## h-BN (P63/mmc), Al on B's site next to B on N's site, at the measured lattice, charge -1, spin 1/2, about Cs symmetry, nucleus: N with 3 B at 1.43 to 1.47 Å, 2.51 Å from the atom with the most spin, mean of 2 alike
HSE06 results
principal ¹⁴N hyperfine value (smallest in size): 8.46 MHz
principal ¹⁴N hyperfine value (middle in size): 8.53 MHz
principal ¹⁴N hyperfine value (largest in size): 14.1 MHz
core-polarization part of the isotropic ¹⁴N hyperfine coupling: -1.50 MHz

## 2H-AlN, H interstitial next to Al-site Ti (H_i–Ti_Al), charge -1, spin 1/2, about Cs symmetry, nucleus: N with 3 Al at 1.85 to 1.87 Å and 1 Ti at 2.09 Å, 2.09 Å from the atom with the most spin
HSE06 results
principal ¹⁴N hyperfine value (smallest in size): -0.62 MHz
principal ¹⁴N hyperfine value (middle in size): -3.42 MHz
principal ¹⁴N hyperfine value (largest in size): -3.93 MHz
core-polarization part of the isotropic ¹⁴N hyperfine coupling: -0.20 MHz

## hexagonal GaN, N-site F next to Ga-site B (FN–BGa), charge +1, spin 1/2, about C1 symmetry, nucleus: N with 4 Ga at 1.94 to 1.96 Å, 1.96 Å from the atom with the most spin
HSE06 results
remark: this charge is never the stable one
principal ¹⁴N hyperfine value (smallest in size): 21.3 MHz
principal ¹⁴N hyperfine value (middle in size): 21.4 MHz
principal ¹⁴N hyperfine value (largest in size): 27.9 MHz
core-polarization part of the isotropic ¹⁴N hyperfine coupling: -1.68 MHz

## rutile SnO2 (P42/mnm), Ga on Sn's site next to N on O's site, charge -1, spin 1/2, about C2v symmetry, nucleus: N with 1 Ga at 2.03 Å and 2 Sn at 2.11 Å, part of the defect and with the most spin
HSE06 results
principal ¹⁴N hyperfine value (smallest in size): -10.4 MHz
principal ¹⁴N hyperfine value (middle in size): -11.3 MHz
principal ¹⁴N hyperfine value (largest in size): 114 MHz
core-polarization part of the isotropic ¹⁴N hyperfine coupling: -43.0 MHz

## β-Si3N4, Si-site Hf next to Si-site C (HfSi–CSi), charge -3, spin 1/2, about C1 symmetry, nucleus: N with 3 Si at 1.69 to 1.81 Å, 2.67 Å from the atom with the most spin
HSE06 results
principal ¹⁴N hyperfine value (smallest in size): 12.2 MHz
principal ¹⁴N hyperfine value (middle in size): 12.2 MHz
principal ¹⁴N hyperfine value (largest in size): 16.3 MHz
core-polarization part of the isotropic ¹⁴N hyperfine coupling: -0.95 MHz

## Si2N2O (Cmc21), Si-site Mn (MnSi), charge +1, spin 1, about C1 symmetry, nucleus: N with 1 Mn at 1.75 Å and 2 Si at 1.75 to 1.77 Å, 1.75 Å from the atom with the most spin
HSE06 results
principal ¹⁴N hyperfine value (smallest in size): -3.53 MHz
principal ¹⁴N hyperfine value (middle in size): -4.06 MHz
principal ¹⁴N hyperfine value (largest in size): -8.37 MHz
core-polarization part of the isotropic ¹⁴N hyperfine coupling: 0.79 MHz

## monoclinic ZrO2 (P21/c), Hf on Zr's site next to N on O's site, charge 0, spin 1/2, on the O site with 3 Zr at a mean 2.09 Å, about C1 symmetry, nucleus: N with 1 Hf at 2.11 Å and 2 Zr at 2.12 to 2.20 Å, part of the defect and with the most spin
HSE06 results
remark: this charge is never the stable one
principal ¹⁴N hyperfine value (smallest in size): -19.7 MHz
principal ¹⁴N hyperfine value (middle in size): -20.6 MHz
principal ¹⁴N hyperfine value (largest in size): 88.0 MHz
core-polarization part of the isotropic ¹⁴N hyperfine coupling: -36.4 MHz

## bixbyite In2O3, In-site Sn next to O-site N (SnIn–NO), charge +1, spin 1/2, on the In site with 6 O at a mean 2.18 Å, about C1 symmetry, nucleus: N with 1 Sn at 2.12 Å and 3 In at 2.17 to 2.51 Å, part of the defect and with the most spin
HSE06 results
principal ¹⁴N hyperfine value (smallest in size): -12.1 MHz
principal ¹⁴N hyperfine value (middle in size): -12.6 MHz
principal ¹⁴N hyperfine value (largest in size): 97.9 MHz
core-polarization part of the isotropic ¹⁴N hyperfine coupling: -38.2 MHz